Calculated properties

compound, system, theory, remark, mean Br-Si ICOHP (added Br bonded to 1 Si) [eV], mean Br-Si bond order ICOBI (added Br bonded to 1 Si)
"initially bare Si(100), with buckled dimers (p(2×2)), after adsorbing 1.7 Br per nm²", 1.18 nm² cell, r²SCAN+rVV10, from a provisional projection, -6.28, 0.92